Simulation summary

At the DFT (PBEsol) level, LuScV2O8 (space group I-4m2) shows a m<sub>e</sub>* of 1.07 m_e. According to HISS, MgBeCu2F8 (space group P-1) (remark: doubtful) has a m<sub>e</sub>* of 9.14 m_e. At the TASK level, AgAlTe<sub>2</sub> (space group #166) shows a m<sub>e</sub>* of 0.32 m_e. According to DFT (r2SCAN), Ca<sub>2</sub>WSe<sub>5</sub> (space group #5) (remark: doubtful: two programs disagree under PBEsol) has a m<sub>e</sub>* of 1.41 m_e.